First-principles data

formula  case  functional  maximum C-O bond length within the adsorbate [angstrom]
Co(acac)3 adsorbed on Co/Si-terminated CoSi2(110)  acac: acetylacetonate  rev-vdW-DF2  1.47